First-principles data

We ran AFQMC on cohesion (against r2SCAN) on calcium silicon nitride (space group Cmce) and found that its ΔE_coh (AFQMC − DFT) is -0.05 eV atom⁻¹. We ran AFQMC on cohesion (against r2SCAN) on rock-salt calcium monotelluride and found that its ΔE_coh (AFQMC − DFT) is -0.11 eV atom⁻¹. When Zn2BaF6 (space group P-31m) is calculated with AFQMC on cohesion (against r2SCAN), the ΔE_coh (AFQMC − DFT) is -0.05 eV atom⁻¹. When Rb2TeS4 (space group C2/m) is calculated with AFQMC on cohesion (against r2SCAN+rVV10), the ΔE_coh (AFQMC − DFT) is -0.10 eV atom⁻¹. When ZnSnB2O6 (space group R-3) is calculated with AFQMC on cohesion (against r2SCAN), the ΔE_coh (AFQMC − DFT) is -0.02 eV atom⁻¹. We ran AFQMC on cohesion (against r2SCAN) on beta-germanium(IV) nitride (space group P6_3/m) and found that its ΔE_coh (AFQMC − DFT) is 0.11 eV atom⁻¹. We ran AFQMC on cohesion (against r2SCAN) on NaYZn2F8 (space group I422) and found that its ΔE_coh (AFQMC − DFT) is -0.01 eV atom⁻¹. When wurtzite magnesium telluride (space group P6_3mc) is calculated with AFQMC on cohesion (against r2SCAN), the ΔE_coh (AFQMC − DFT) is 0.00 eV atom⁻¹. When chalcopyrite CuAlSe2 (space group I-42d) is calculated with AFQMC on cohesion (against r2SCAN), the ΔE_coh (AFQMC − DFT) is 0.04 eV atom⁻¹. When CaSr3O4 (space group Pm-3m) is calculated with AFQMC on cohesion (against r2SCAN), the ΔE_coh (AFQMC − DFT) is -0.08 eV atom⁻¹. We ran AFQMC on cohesion (against r2SCAN+rVV10) on 2H-tin(IV) sulfide (space group P-3m1) and found that its ΔE_coh (AFQMC − DFT) is -0.08 eV atom⁻¹. When Al2CaGe2O8 (space group P-3) is calculated with AFQMC on cohesion (against r2SCAN), the ΔE_coh (AFQMC − DFT) is -0.02 eV atom⁻¹. We ran AFQMC on cohesion (against r2SCAN) on Li2BaTe2 (space group P-3m1) and found that its ΔE_coh (AFQMC − DFT) is 0.04 eV atom⁻¹. When Mg2CaP2 (space group P-3m1) is calculated with AFQMC on cohesion (against r2SCAN), the ΔE_coh (AFQMC − DFT) is -0.06 eV atom⁻¹. When MoCa2O5 (space group C2) is calculated with AFQMC on cohesion (against r2SCAN), the ΔE_coh (AFQMC − DFT) is -0.12 eV atom⁻¹. We ran AFQMC on cohesion (against r2SCAN+rVV10) on lithium trichlorostannate (space group R3c) and found that its ΔE_coh (AFQMC − DFT) is 0.02 eV atom⁻¹.